DFT results

Task: estimate the DFT-r2SCAN result for La2Rh3CuP4 in P-4m2.
Answer: 3d orbital population per Cu atom (occupied states) 9.7, barycentre of the filled part of the Cu 3d band referenced to the Fermi energy -3.34 eV, 3p orbital population per P atom (occupied states) 3.6 and barycentre of the filled part of the P 3p band referenced to the Fermi energy -4.23 eV